First-principles data

- amorphous Ga-Zn oxide (Ga:Zn = 1:1), O atom (bonded to 2 Ga and 1 Zn; 3.55 Å from the defect) at interstitial H (charge -1; as H on metal; nearest metals Zn at 1.6 Å, Zn at 1.7 Å, Ga at 3.2 Å, Ga at 3.2 Å and Ga at 3.5 Å): DFT-r2SCAN (remark: such values missed their lab check; a learned potential made the glass; usually not the lowest form at this charge; includes a lasting rearrangement of the glass) oxygen-17 quadrupolar coupling C_Q 4.69 MHz, η<sub>Q</sub> 0.87
- a-In–Ga–Zn–O with cation ratio In:Ga:Zn = 1:3:2, O atom (bonded to 2 Ga and 1 Zn; 3.45 Å from the defect) at an O vacancy holding one H (charge -1; as H on metal; the missing O was bonded to 2 Ga and 1 Zn; nearest metals Ga at 1.5 Å, Ga at 1.7 Å, Zn at 2.3 Å, Ga at 3.2 Å and Ga at 3.3 Å): LAK on r²SCAN geometries (remark: such values missed their lab check; a learned potential made the glass; metals trap two of the electrons, and in HSE06 such forms are almost never as stable as charge +1) oxygen-17 quadrupolar coupling C_Q 3.88 MHz
- a-In–Ga–Zn–O with cation ratio In:Ga:Zn = 4:1:1, O atom (bonded to 3 In and 1 Ga; 3.92 Å from the defect) at an O vacancy with one H 4.1 Å away (charge -1; as H on metal; the missing O was bonded to 3 In and 1 Ga; the metals nearest to the vacant site are In at 1.6 Å, In at 1.7 Å, In at 2.5 Å, In at 3.3 Å and In at 3.4 Å): LAK on r²SCAN geometries (remark: such values missed their lab check; a learned potential made the glass; it may ionize in a larger cell; metals trap two of the electrons, and in HSE06 such forms are almost never as stable as charge +1) oxygen-17 quadrupolar coupling C_Q 3.54 MHz
- amorphous In-Ga-Zn oxide (In:Ga:Zn = 1:1:2), O atom (bonded to 1 In, 1 Ga and 2 Zn at 1.87 to 2.18 Å), defect-free, quenched sample 7: r²SCAN with semicore states (remark: such values missed their lab check; a learned potential made the glass) oxygen-17 quadrupolar coupling C_Q -3.05 MHz
- a-In–Ga–Zn–O with cation ratio In:Ga:Zn = 1:2:1, O atom (bonded to 2 In and 2 Ga at 1.92 to 2.52 Å), defect-free quenched configuration #8: r²SCAN with semicore states (remark: such values missed their lab check; a learned potential made the glass) oxygen-17 quadrupolar coupling C_Q -4.02 MHz
- a-In–Ga–Zn–O with cation ratio In:Ga:Zn = 1:3:6, O atom (bonded to 1 Ga and 3 Zn at 1.88 to 2.00 Å), defect-free quenched configuration #5: r²SCAN with semicore states (remark: such values missed their lab check; a learned potential made the glass) oxygen-17 quadrupolar coupling C_Q -2.92 MHz
- amorphous indium zinc oxide with an atomic In:Zn ratio of 2:1, O atom (bonded to 3 In and 1 Zn; 2.95 Å from the defect) at interstitial H (charge +1; as a hydroxyl; nearest metals In at 2.6 Å, Zn at 2.6 Å, In at 2.7 Å, In at 2.7 Å and In at 3.0 Å): HSE06 on r²SCAN geometries (remark: such values missed their lab check; a learned potential made the glass; includes a lasting rearrangement of the glass) oxygen-17 quadrupolar coupling C_Q 2.01 MHz
- a-In–Ga–Zn–O with cation ratio In:Ga:Zn = 2:1:2, O atom (bonded to 3 In and 1 Ga; 3.96 Å from the defect) at interstitial H (charge -1; as a hydroxyl; nearest metals In at 2.7 Å, Zn at 2.7 Å, Zn at 2.7 Å, Ga at 2.9 Å and Zn at 3.0 Å): HSE06 on r²SCAN geometries (remark: such values missed their lab check; a learned potential made the glass; metals trap two of the electrons, and in HSE06 such forms are almost never as stable as charge +1; includes a lasting rearrangement of the glass) oxygen-17 quadrupolar coupling C_Q 3.31 MHz
- a-In–Ga–Zn–O with cation ratio In:Ga:Zn = 1:4:1, O atom (bonded to 3 Ga at 1.87 to 2.03 Å), defect-free quenched configuration #4: r²SCAN with semicore states (remark: such values missed their lab check; a learned potential made the glass) oxygen-17 quadrupolar coupling C_Q 5.61 MHz
- amorphous Ga-Zn oxide (Ga:Zn = 5:1), O atom (bonded to 2 Ga and 1 Zn; 3.76 Å from the defect) at interstitial H (charge +1; as a hydroxyl; nearest metals Ga at 2.5 Å, Ga at 2.5 Å, Ga at 2.8 Å, Zn at 3.1 Å and Zn at 3.3 Å): HSE06 on r²SCAN geometries (remark: such values missed their lab check; a learned potential made the glass) oxygen-17 quadrupolar coupling C_Q 7.12 MHz
- amorphous Ga-Zn oxide (Ga:Zn = 2:1), O atom (bonded to 1 Ga and 2 Zn; 3.71 Å from the defect) at interstitial H (charge +1; as a hydroxyl; nearest metals Ga at 2.3 Å, Zn at 2.5 Å, Zn at 2.5 Å, Ga at 2.9 Å and Ga at 3.1 Å): LAK on r²SCAN geometries (remark: such values missed their lab check; a learned potential made the glass) oxygen-17 quadrupolar coupling C_Q 4.14 MHz
- amorphous gallium zinc oxide with an atomic Ga:Zn ratio of 1:2, O atom (neighbours Ga at 1.86 Å (which has 5 O), Zn at 1.97 Å (4 O), Zn at 1.99 Å (4 O), Zn at 2.28 Å (3 O); 2.77 Å from the defect) at interstitial H (charge -1; as H on metal; nearest metals Zn at 1.6 Å, Ga at 2.9 Å, Zn at 3.0 Å, Zn at 3.2 Å and Ga at 3.4 Å): HSE06 on r²SCAN geometries (remark: such values missed their lab check; a learned potential made the glass; usually not the lowest form at this charge) oxygen-17 quadrupolar coupling C_Q -3.91 MHz, η<sub>Q</sub> 0.10
- amorphous In-Ga oxide (In:Ga = 1:5), O atom (bonded to 3 Ga at 1.85 to 1.93 Å) (the lower in coupling of 2 such), defect-free, quenched sample 8: LAK on r²SCAN geometries (remark: such values missed their lab check; a learned potential made the glass) oxygen-17 quadrupolar coupling C_Q 5.02 MHz
- amorphous indium gallium oxide with an atomic In:Ga ratio of 2:1, O atom (bonded to 3 In and 1 Ga; 2.67 Å from the defect) at an O vacancy holding one H (charge +1; as H on metal; the missing O was bonded to 2 In and 1 Ga; nearest metals In at 1.9 Å, Ga at 2.0 Å, In at 2.5 Å, In at 3.4 Å and In at 3.4 Å): LAK on r²SCAN geometries (remark: such values missed their lab check; a learned potential made the glass) oxygen-17 quadrupolar coupling C_Q 2.26 MHz
- amorphous gallium zinc oxide with an atomic Ga:Zn ratio of 1:5, O atom (bonded to 1 Ga and 2 Zn; 2.91 Å from the defect) at an O vacancy holding two H (charge 0; as two H on metals; the missing O was bonded to 1 Ga and 3 Zn; nearest metals Ga at 1.6 Å, Zn at 2.1 Å, Zn at 2.2 Å, Zn at 3.0 Å and Zn at 3.5 Å): HSE06 on r²SCAN geometries (remark: such values missed their lab check; a learned potential made the glass; includes a lasting rearrangement of the glass) oxygen-17 quadrupolar coupling C_Q 5.41 MHz
- a-In–Ga–Zn–O with cation ratio In:Ga:Zn = 3:2:1, O atom (bonded to 2 In and 2 Zn; 3.30 Å from the defect) at interstitial H (charge -1; as a hydroxyl; nearest metals In at 2.6 Å, Zn at 2.6 Å, In at 2.7 Å, Ga at 2.8 Å and Ga at 3.0 Å): HSE06 on r²SCAN geometries (remark: such values missed their lab check; a learned potential made the glass; it may ionize in a larger cell; metals trap two of the electrons, and in HSE06 such forms are almost never as stable as charge +1) oxygen-17 quadrupolar coupling C_Q 3.21 MHz